a-In–Ga–Zn–O with cation ratio In:Ga:Zn = 1:1:4, O atom (bonded to 3 Ga; 2.83 Å from the defect) at an O vacancy (charge +2; the missing O was bonded to 1 In, 1 Ga and 2 Zn; nearest metals Zn at 1.7 Å, Zn at 2.1 Å, Ga at 2.3 Å, In at 2.7 Å and Zn at 3.1 Å) by HSE06 on r²SCAN geometries (remark: such values missed their lab check; a learned potential made the glass) => NQCC C_Q for ¹⁷O 5.92 MHz
reduced-density amorphous InGaZnO4 (ρ = 4.75 g cm⁻³), Zn atom (neighbours O at 1.85, 1.96 and 2.03 Å; H at 1.71 Å; nearest metal Zn at 2.50 Å; 1.71 Å from the defect) at an O vacancy holding two H (charge 0; as two H on metals; the missing O was bonded to 1 In and 3 Zn; nearest metals Zn at 1.9 Å, In at 2.0 Å, Zn at 2.1 Å, Zn at 2.9 Å and Zn at 3.1 Å) by r²SCAN ΔSCF (remark: not checked against measurements; a learned potential made the glass) => Zn 2p XPS binding energy shift vs. the mean over Zn atoms in the defect-free film -0.50 eV
polar o-ZrO2 with 6.25% of the cations replaced by Ge, (111) epitaxial film, -1% biaxial strain, alloy modeled by one Zr30Ge2O64 SQS by DFT (r2SCAN) (remark: not checked against measurements) => orientationally averaged static dielectric constant, clamped cell 27.2, ε_zz^S (static, z along the film normal) 28.9, one third of the trace of the optical dielectric tensor 4.97, static dielectric constant along the long a axis at fixed strain 20.4, clamped static relative permittivity along b 29.1, static dielectric tensor component ε_33 at fixed strain, with 3 along the polar axis c 32.1
amorphous Si3N4 surface with 4.3 NH2 nm⁻² and 4.3 NH nm⁻², reaction N-H* + Hf(NMe2)4 → N-Hf(NMe2)3* + HNMe2 (Hf(NMe2)4 = tetrakis(dimethylamido)hafnium) at a full inhibitor layer of butanal (bound by butanal → C4H8O*; 0.9 per nm²), 1.16 nm² surface unit cell by r²SCAN+rVV10 (remark: one patch of a glass that a learned potential made; the slab has a lower form) => Bader partial charge on the reacting Hf atom in the transition-state structure 2.50 e
[Co(H2O)6]²⁺ + C2H7NO = [Co(C2H7NO)(H2O)4]²⁺ + 2 H2O (aqueous), ligand, in any protonation state: ethanolamine by ωB97M-V/SMD//B3LYP-D4 with 12 explicit outer waters (remark: this method missed its lab check; the method's mean absolute error on like measurements is 1.8 log units) => log stability constant (log₁₀ K) at 25 °C 4.5, ΔG° of reaction at 25 °C -25.5 kJ/mol
CoSi (P213) by DFT (PBEsol) (remark: not checked against measurements) => energy of formation of a Schottky defect per formula unit in the dilute limit 3.27 eV, exchange antisite (A_B + B_A) formation energy, defects far apart 5.36 eV, cobalt vacancy-interstitial pair formation energy, defects far apart 5.88 eV, silicon vacancy-interstitial pair formation energy, defects far apart 8.91 eV
gaseous butanol (BuOH), C atom (bonded to 2 H and 2 C; C-C 1.51 to 1.52 Å), free gas-phase molecule by PBEsol ΔSCF on r²SCAN+rVV10 geometries => E_B(C 1s) (E_vac = 0, calibrated to one experimental line) 290.55 eV, E_B(C 1s) − E_B(C 1s of C bonded to 4 H in gas-phase CH4) -0.29 eV
a free-standing (-111) film of 5 cation layers cut from monoclinic (P21/c) HfO2, with 4 × (O added as a peroxide) on each face per 44 Å² cell by r²SCAN+rVV10 (remark: not checked against measurements; the k-mesh can miss a band edge) => ionization energy averaged over both surfaces 7.45 eV, electron affinity referenced to the mean vacuum level of the two surfaces 4.69 eV, computed band gap E_g (counting any surface states) 2.76 eV